Formula & Case & Functional & Result \\
\hline
intermediate of the Zr(OH)$_{3}$-OZr(OH)$_{3}$ + F⁻ reaction (Zr–O cleavage, aqueous, ZrO$_{2}$ cluster model) & 4 further explicit waters, etchant at 1 mol/L, a path on which the metal first binds the new group; at this point: with the bond whole and a new group other than water on the metal & B3LYP-D4/C-PCM & Zr–O distance to the leaving group 2.196 Å; Zr–F distance to the incoming group 2.026 Å; entering group–reaction centre–leaving group bond angle 90 degrees \\
the transition state in the aqueous cleavage of the Zr-O bond of Zr(OSiH3)2(OH)-OSiH3 (a cluster model of a silicate of Zr) by acid hydrolysis with H3O⁺ & 3 further explicit waters, etchant at 1 mol/L, hydrolysis; at this point: Zr-O breaks & B3LYP-D4/C-PCM & Zr–O distance to the leaving group 3.037 Å; magnitude of the imaginary vibrational frequency 92 cm⁻¹ \\